4H-silicon carbide, hydrogen-scandium pair (H(i)–Sc(Si)), 4H polytype, charge 0, on the Si site with 4 C at 1.88 to 1.89 Å, atom: C with 3 Si at 1.83 to 1.84 Å and 1 Sc at 2.11 Å, 2.1 Å from the defect by DFT (r2SCAN) → net Bader charge on C in the ground state -2.62 e, change in C Bader charge relative to the perfect crystal 0.11 e
p(2×1)-O/Mo(110) (0.5 ML, threefold hollow), C atom (in C11H19O2; bonded to 3 H and C; one of 6 alike) of reacted 2,2,6,6-tetramethyl-3,5-heptanedione (enol) (split into C11H19O2 (on Mo) and H (on O)), at a coverage of 0.55/nm² by r2SCAN on r2SCAN+rVV10 geometries (remark: other products may be lower) → net Bader charge of the carbon atom in the ground state -0.05 e, final-state Bader charge of C, including the core-hole charge -1.09 e, adsorbate's uptake of Bader electrons in response to core ionisation (overstates the charge transfer) 0.49, difference between the highest and lowest initial-state C 1s shifts of like atoms 0.37 eV
fluorinated bixbyite Y2O3(111), with 3.1 bridging F per nm², C atom (in C5HF6O2; bonded to O and 2 C; one of 2 alike) of reacted hexafluoroacetylacetone (enol) (split into C5HF6O2 (on Y) and H (on O)), coverage 0.52 per nm² by r2SCAN on r2SCAN+rVV10 geometries (remark: other products may be lower) → net Bader charge of the carbon atom in the ground state 0.74 e
amorphous SiO2 with 4.1 OH per nm², C atom (in C5H5Zr; bonded to H, 2 C and Zr; one of 5 alike) of the adsorbed product of the step O-H* + (O)2Zr(C5H5)(NMe2)* → (O)3Zr(C5H5)* + HNMe2 (earlier: ZrCp(NMe2)3 binds at O-H and loses NMe2 as HNMe2, then the grafted group loses NMe2 as HNMe2 to another O-H), coverage 0.69 per nm² by r2SCAN on r2SCAN+rVV10 geometries (remark: one small patch, and a learned potential made the glass; the surface is metastable, as it has a lower form; the product may have lower forms) → net Bader charge of the carbon atom in the ground state -0.18 e, final-state Bader charge of C, including the core-hole charge -1.28 e, adsorbate's uptake of Bader electrons in response to core ionisation (overstates the charge transfer) 0.20, difference between the highest and lowest initial-state C 1s shifts of like atoms 0.11 eV
adsorbate-free Pt(111), C atom (in C2H5Al; bonded to 2 H, C and Al) of reacted AlEt3 (split into C2H5Al (on Pt) and 2 × C2H5 (on Pt)), at a coverage of 0.94/nm² by r2SCAN on r2SCAN+rVV10 geometries (remark: other products may be lower) → net Bader charge of the carbon atom in the ground state -0.70 e, final-state Bader charge of C, including the core-hole charge -1.32 e, adsorbate's uptake of Bader electrons in response to core ionisation (overstates the charge transfer) 0.60
aluminum antimonide [No. 216], C_Sb at the ISF on the (111) plane, defect charge of -1 by r2SCAN (VASP) → net atomic charge of C from Bader analysis, site nearest the fault plane -2.8 e, closest carbon–aluminum contact at the position nearest the plane of the fault 2.045 Å, C off-site displacement (site nearest the fault plane) 0.01 Å, carbon Bader net charge away from the fault (bulk-like site) -2.8 e, shortest C–Al bond length far from the fault 2.045 Å, distance of the C atom from its ideal site in the bulk-like region far from the fault 0.01 Å
amorphous HfO2 with 6.7 OH per nm², C atom (bonded to 3 H and N; one of 4 alike) of intact adsorbed SiH2(NMe2)2, coverage 0.84 per nm² by r2SCAN on r2SCAN+rVV10 geometries (remark: one small patch, and a learned potential made the glass) → net Bader charge of the carbon atom in the ground state 0.23 e, final-state Bader charge of C, including the core-hole charge -0.80 e, adsorbate's uptake of Bader electrons in response to core ionisation (overstates the charge transfer) 0.11, difference between the highest and lowest initial-state C 1s shifts of like atoms 0.39 eV
bare monoclinic ZrO2(-111), C atom (bonded to 3 H and In, and to Zr of the surface) of intact adsorbed InMe3, coverage 0.75 per nm² by r2SCAN on r2SCAN+rVV10 geometries → net Bader charge of the carbon atom in the ground state -0.46 e, final-state Bader charge of C, including the core-hole charge -1.23 e, adsorbate's uptake of Bader electrons in response to core ionisation (overstates the charge transfer) 0.16
bare GaAs(110) surface, C atom (bonded to 3 F and C; C-F 1.33 to 1.36 Å, C-C 1.53 Å) of intact adsorbed hexafluoroacetylacetone (enol), at a coverage of 0.74/nm² by r2SCAN on r2SCAN+rVV10 geometries (remark: less sure, as electrons probably drifted into a level that the hole pulls down) → final-state Bader charge of C, including the core-hole charge 0.87 e, adsorbate's uptake of Bader electrons in response to core ionisation (overstates the charge transfer) 0.30
adsorbate-free Rh(111), C atom (in C2H6Si; bonded to 3 H and Si; one of 2 alike) of the adsorbed product of the step SiMe3* → SiMe2* + Me* (earlier: SiMe3(NMe2) dissociates at its bond to NMe2), at a coverage of 1.01/nm² by r2SCAN on r2SCAN+rVV10 geometries (remark: the product may have lower forms) → net Bader charge of the carbon atom in the ground state -0.69 e, final-state Bader charge of C, including the core-hole charge -1.37 e, adsorbate's uptake of Bader electrons in response to core ionisation (overstates the charge transfer) 0.80, difference between the highest and lowest initial-state C 1s shifts of like atoms 0.13 eV
bare, unpassivated NiSi(010) (space group No. 62, Pnma setting, b shortest), C atom (bonded to N and 3 C) of intact adsorbed Ta(NtBu)(NEt2)3, at a coverage of 0.44/nm² by r2SCAN on r2SCAN+rVV10 geometries (remark: the thin slab distorts; the surface is metastable, as it has a lower form; the hole is probably overscreened in this small cell; a charge-transfer final state, so the main line may lie higher) → final-state Bader charge of C, including the core-hole charge -0.64 e, adsorbate's uptake of Bader electrons in response to core ionisation (overstates the charge transfer) 0.48
AlN(10-10), with one NH2 on each top Al and one H on each top N, C atom (bonded to 3 H and Ga; C-Ga 2.00 Å; one of 2 alike) of intact adsorbed GaMe3, coverage 1.08 per nm² by r2SCAN on r2SCAN+rVV10 geometries → net Bader charge of the carbon atom in the ground state -0.39 e, final-state Bader charge of C, including the core-hole charge -1.20 e, adsorbate's uptake of Bader electrons in response to core ionisation (overstates the charge transfer) 0.12